DFT results

Q: What does r2SCAN+rVV10 give for RuOF3 (Cmc21)?
A: The calculated density is 4.08 g/cm³ and the cohesive energy Ec is 4.11 eV per atom.

Task: estimate the PBEsol+DMFT at 600 K with a fixed double counting, paramagnetic result for sodium vanadium selenide (NaV2Se4) (Pnnm) (double counting: fixed, kelvin: 600).
Answer: mass enhancement m*/m from DFT+DMFT 1.9, γ per formula unit (DMFT) 22.7 mJ/(mol K²), maximum persistent local magnetic moment along one axis in the paramagnetic state (DMFT) 0.7 μB and maximum instantaneous local moment along a single axis (DMFT) 1.98 μB

Task: estimate the PBE result for praseodymium aluminate (Pm-3m) (spin-unpolarized).
Answer: calculated density 6.56 g/cm³

Q: What does r2SCAN+U give for cobalt(II) hexafluorosilicate (P312)?
A: The total magnetic moment per atom is 0.00 μB/atom.

Q: What does r2SCAN+U give for GaNiAcLaO6 (Cm)?
A: The total magnetic moment per atom is 0.10 μB/atom.

Q: What does r2SCAN linear response give for cubic OsKO3?
A: The width of the magnon spectrum calculated by linear response is 291 meV, the Weiss temperature from linear-response exchange parameters is -635 K and the linear-response magnon speed is 89.6 km s⁻¹.

Q: What does PBE give for KBrF4 (I4/mcm)?
A: The calculated density is 2.83 g/cm³, the decomposition energy (negative if stable) is -105 meV atom⁻¹ and the cohesive energy Ec is 2.82 eV per atom.

Task: estimate the PBE result for nickel vanadium selenide (NiVSe) (Pnma) (spin-unpolarized).
Answer: volume per atom 13.4 Å^3/atom

Q: What does HSE06 give for AuICl (C2/c)?
A: The theoretical energy gap is 1.18 eV.

Q: What does r2SCAN give for the Y-Pt-Au compound YPt2Au (P4/mmm)?
A: The theoretical energy gap is 0.00 eV.

Q: What does r2SCAN give for the La-Co-Al compound La2Co15Al2 (R-3m)?
A: The calculated density is 7.93 g/cm³, the cohesive energy Ec is 4.58 eV per atom and the density of states at the Fermi level is 0.661 per eV per atom.

Q: What does r2SCAN give for yttrium osmium phosphide (YOsP) (Pnma)?
A: The E_f is -0.93 eV per atom.

Task: estimate the r2SCAN+rVV10 result for Ga2SeS2 (Imm2).
Answer: volume per atom 22.4 Å^3/atom

Q: What does r2SCAN give for manganese chromium selenide (Mn4CrSe5) (C2221)?
A: The total magnetic moment per atom is 0.00 μB/atom.

Task: estimate the r2SCAN+rVV10 result for ScCa2CAs (Pnma).
Answer: E_f -0.77 eV per atom

Task: estimate the r2SCAN result for nickel gallium aluminum silicide (Ni4GaAl2Si) (P4/mmm).
Answer: total magnetic moment per atom 0.00 μB/atom